DFT results

r2SCAN meta-GGA gives interstitial H at the coincidence interface of tetragonal MoSi2(110) with O-terminated α-quartz SiO2(0001) (one solute atom per 1.59 nm², matched at 9:7 surface cells, rotated by 19°, SiO2 strained by 4.4% and 4%) (remark: not checked against measurements; an idealized interface, with no sites tried inside the SiO2; the partner has distorted; the conductor would break within itself first; the fracture surfaces are metastable; the bare oxygen-rich face may have a lower form) a free-surface segregation energy from an interstitial site in bulk MoSi2 (negative if bound) (solute on the MoSi2 fracture surface) of -1.90 eV. dielectric-dependent range-separated hybrid r2SCAN predicts that Zr-site Co in free-standing 1T-ZrS2 single layer (remark: such values missed their lab check) has a transition level above valence band (-1/-2) of 1.67 eV, a transition level below conduction band (-1/-2) of 1.18 eV and a transition level relative to the vacuum level (-1/-2) of -5.83 eV.